Computed values

Heusler AlCu₂Hf
functional: DFT (r2SCAN)
remark: without LO-TO splitting
top optical phonon: 265 cm⁻¹